Computed values

[DFT (r2SCAN)] monoclinic NaTeO2Cl [P2_1/m]: Vzz(Na) = 0.69 ×10²¹ V/m², Na-site field-gradient asymmetry parameter = 0.40, unsigned quadrupole coupling constant (QCC) of Na = 1.75 MHz, maximum sodium nuclear quadrupole resonance (NQR) frequency = 0.896 MHz, Vzz(Te) = -63.9 ×10²¹ V/m², Te-site field-gradient asymmetry parameter = 0.34